{"formula": "Br2 I1 Zr1", "sg": "Cmcm", "xc": "r²SCAN+rVV10", "remark": "doubtful: the cell's symmetry or starting geometry may have kept it from a lower structure", "calculated band gap Eg [eV]": 0.00}
{"formula": "NbMo5", "sg": "C2/m", "xc": "r²SCAN", "compression modulus [GPa]": 257}
{"formula": "Y166", "sg": "P6/mmm", "case": "Ti(Mn), substitution level 1/18", "xc": "MACE-MPA-0 (machine-learned potential)", "energy of substitution [eV]": -0.63}
{"formula": "Mo2 Se5 Te1 V1", "sg": "Cm", "case": "isolated sheet, 2L", "xc": "rVV10", "net magnetization [Bohr magnetons per atom]": 0.09}
{"formula": "N8 Ta1 Y3 Zr3", "sg": "R-3m", "case": "Hf(Zr), substitution level 1/12", "xc": "optB88-vdW", "electronic density of states near the Fermi level (within about 0.4 eV) [states/eV per atom]": 0.180}
{"formula": "Pd3Te8", "sg": "R-3", "xc": "r²SCAN", "electronic density of states near the Fermi level (within about 0.4 eV) [states/eV per atom]": 0.505}
{"formula": "Al1 Ta2", "sg": "I41/amd", "xc": "r²SCAN", "volume [Å3/atom]": 17.1}
{"formula": "As1 H1 Rb2 Zn1", "sg": "P21/m", "case": "neutral V(H), 30-atom simulation cell", "xc": "r²SCAN", "mean outward displacement of first-shell atoms from the defect site [Å]": -0.003, "largest host-atom relaxation distance [Å]": 0.053}
{"formula": "Zr4Ti3Mn5V4", "sg": "I4mm", "xc": "PBEsol", "net magnetization [Bohr magnetons per atom]": 0.02}
{"formula": "Ba3NiO4", "sg": "R-3c", "case": "Cd substituting for Ni, 1 in 4", "xc": "BEEF-vdW", "total spin magnetic moment of the cell [μB]": 6, "maximum local spin moment [μB]": 1.273}
{"formula": "Ag1 Ga1 Sc2", "sg": "P4/mmm", "case": "(110) facet, 11.7 Å thin film", "xc": "PBEsol", "electronic density of states near the Fermi level (within about 0.2 eV) [states/eV per atom]": 0.914}
{"formula": "Cl1 F2 Ge1 Rb1", "sg": "P21/m", "case": "(010) facet, 15.0 Å thin film", "xc": "vdW-DF-C09", "remark": "doubtful: it includes the strain energy of another functional's geometry", "surface energy γ [J/m2]": 0.29}